First-principles data

Calculations on HCHO on an a-Al2O3 surface with an OH density of 7.2 nm⁻² (coverage 0.90 per nm², reacted: CH3O2 (with OH from the surface, on Al)) with ωB97M-V//r2SCAN+rVV10 (remark: not checked against measurements; one small patch, and a learned potential made the glass; the surface is metastable, as it has a lower form; other products may be lower) yield a reactive adsorption energy from the gas (negative if exothermic) of -1.11 eV.

Calculations on the reaction MoH2Cp2* → MoHCp2* + H* on Mo(110) precovered with 1.1 (Cp) per nm² (1.75 nm² surface supercell) with harmonic transition-state theory on r2SCAN+rVV10//rev-vdW-DF2 (remark: the same calculation in rev-vdW-DF2 missed its lab check on clean surfaces' barriers; it may split as it lands; the barrier may be far too high, as the path may not begin at the reactant's lowest pose; only an estimate, as no saddle converged; may be too fast, as any rise to the separated fragments isn't counted) yield a log10 of the forward rate constant in s⁻¹ (200 °C) of 9.4, a log10 of the forward rate constant in s⁻¹ (300 °C) of 10.2 and a log10 of the forward rate constant in s⁻¹ (400 °C) of 10.8.

Calculations on a Ga atom (neighbours O at 1.85, 1.89 and 1.89 Å; nearest metal Ga at 2.96 Å; 1.71 Å from the defect) with the most spin in its sphere at an O vacancy (charge +1; the missing O was bonded to 1 In and 2 Ga; nearest metals Ga at 1.7 Å, In at 2.2 Å, Ga at 2.7 Å, In at 3.4 Å and Ga at 3.4 Å) in amorphous mixed oxide of indium, gallium and zinc in the atomic proportions 1:4:1 with LAK on r2SCAN geometries (remark: a learned potential made the glass; this form is never the stable one in HSE06) yield a net s spin on the atom (in its PAW sphere) of 0.124 electrons, a net p spin on the atom (in its PAW sphere) of 0.090 electrons and a net d spin on the atom (in its PAW sphere) of 0.008 electrons.

Calculations on the reaction CH3NH2* → CH3* + NH2* on N-terminated ε-TaN(10-11) with harmonic transition-state theory on optB88-vdW//rev-vdW-DF2 (remark: the same calculation in rev-vdW-DF2 missed its lab check on barriers) yield a log10 of the forward rate constant in s⁻¹ (200 °C) of -3.4, a log10 of the forward rate constant in s⁻¹ (300 °C) of -0.6, a log10 of the forward rate constant in s⁻¹ (400 °C) of 1.4, a log10 of the backward rate constant in s⁻¹ (300 °C, per site at unit coverages) of -14.7 and a log10 of the reaction probability per collision from the gas (300 °C) of -0.9.

Calculations on a hafnium interstitial (Hf_i) in orthorhombic HfSi2 (space group Cmcm, orthorhombic) with r2SCAN meta-GGA (remark: not checked against measurements; its lowest form is Hf on Si's site plus Si interstitial; a lower path may exist) yield a migration volume (along a) of -2.5 Å³, a Vineyard attempt frequency (along a) of 49 THz and a magnitude of the saddle's imaginary frequency (along a) of 1.5 THz.

With ωB97M-V//ωB97X-D3(BJ), we obtain for the gas-phase dissociation TiCl2(NMe2) → TiCl2 + NMe2 (remark: not checked against measurements; unsure, as CCSD(T) disagrees) a bond dissociation energy at 0 K of 3.35 eV.

With HSE06 hybrid DFT, we obtain for an adatom of Al on free-standing monolayer 2H-WS2 (remark: such sites, shapes and spins missed their lab check) a net spin moment (charge +1) of 0.0 μB, a distance from the Al atom to its nearest neighbour, S (charge +1) of 2.68 Å, a height of the Al atom above the sheet's outer atomic plane (charge +1) of 1.93 Å and a Bader charge of the Al atom (charge +1) of 0.95 e.

Calculations on an extra Ga atom in phosphosilicate glass with one P to eight Si (charge +1, mean over cells) with PBEsol on r2SCAN geometries (remark: not checked against measurements; the glass is a bond-switching model) yield a barrier to migrate 10 Å from its lowest site of 0.98 eV.

Calculations on gaseous MoO2Cl (name: chlorodioxomolybdenum) with ωB97M-V//ωB97X-D3(BJ) (remark: not checked against measurements; a ground state's spin is unsure) yield an adiabatic electron affinity of 2.57 eV and an anion vertical detachment energy of 2.95 eV.

With harmonic transition-state theory on RPBE//rev-vdW-DF2, we obtain for the reaction CHNH2* → CNH2* + H* on Mo/N-terminated β-Mo2N(001) a log10 of the forward rate constant in s⁻¹ (200 °C) of 11.6, a log10 of the forward rate constant in s⁻¹ (300 °C) of 11.9, a log10 of the forward rate constant in s⁻¹ (400 °C) of 12.1 and a log10 of the backward rate constant in s⁻¹ (300 °C, per site at unit coverages) of 6.3.

Calculations on one impact of a neutral 8 eV He atom on bare W(100) (incident along the normal, on a line that passes 0.55 Å from W at the top and 1.49 Å from W 1.5 Å below the top, slab at 0 K) with r2SCAN molecular dynamics (remark: not checked against measurements; the error in the total energy is over a tenth of the energy lost; one trajectory, not a mean) yield a kinetic energy of the reflected He of 7.57 eV and a share of its energy that the reflected He keeps of 94.7 %.

Calculations on the gas-phase dissociative electron attachment e⁻ + MoCl2(NMe2) → MoCl2⁻ + NMe2 with B2GP-PLYP-D3(BJ)//ωB97X-D3(BJ) (remark: not checked against measurements) yield a thermochemical threshold energy at 0 K of 1.19 eV.